Calculated properties

Formula  Symmetry  System  Theory  Result
AuAl  Pnma  Zn substituting for Al, 12.5% Zn  r2SCAN meta-GGA  density of states within about 0.4 eV of the Fermi level 0.216 states/eV per atom
Al3GaZn4Y2  P-4m2  -  r²SCAN+SOC  density of states within about 0.4 eV of the Fermi level 0.259 states/eV per atom
ZnRh3La2  R-3m  Cu_Zn defect, substitution level 1/4  r2SCAN meta-GGA  density of states within about 0.4 eV of the Fermi level 0.470 states/eV per atom
GaCo6MgC2  Fm-3m  -  r2SCAN meta-GGA  density of states within about 0.4 eV of the Fermi level 0.621 states/eV per atom; spin polarisation near the Fermi level -16.62 %; largest spin moment on one atom 1.033 μB
Al4Ni2ScCa  Amm2  Y_Ca defect, substitution level 1/4  DFT (PBEsol)  density of states within about 0.4 eV of the Fermi level 0.494 states/eV per atom
tetragonal YSi2  -  Cd_Si defect, substitution level 1/20  HSE06 hybrid DFT  density of states within about 0.4 eV of the Fermi level 0.340 states/eV per atom
β-MoGe2  I4/mmm  Sc_Ge defect, substitution level 1/18  r2SCAN meta-GGA  density of states within about 0.4 eV of the Fermi level 0.280 states/eV per atom
Ir11PdTa4  P4/mmm  intermediate pair  r²SCAN+SOC  density of states within about 0.4 eV of the Fermi level 0.376 states/eV per atom
Ni9PdCo3Fe3  Pm  -  DFT (PBEsol)  density of states within about 0.4 eV of the Fermi level 1.057 states/eV per atom; spin polarisation near the Fermi level -57.08 %; largest spin moment on one atom 2.785 μB
PtRhFeMg  F-43m  Mg_Fe[0] defect, cell size N_atoms = 32  r2SCAN meta-GGA  density of states within about 0.4 eV of the Fermi level 0.562 states/eV per atom; spin polarisation near the Fermi level -56.23 %; net spin moment of the cell 31.08 μB; largest spin moment on one atom 3.528 μB
Al2Mn3B2  Cmmm  V_Mn[0] defect (6-fold site), cell size N_atoms = 35  DFT (PBEsol)  density of states within about 0.4 eV of the Fermi level 0.595 states/eV per atom; spin polarisation near the Fermi level -29.42 %; net spin moment of the cell 7.436 μB; largest spin moment on one atom 2.001 μB
Ti4HfN  P-1  Hf_Ti[0] defect (14-fold site), cell size N_atoms = 36  HISS  density of states within about 0.4 eV of the Fermi level 0.451 states/eV per atom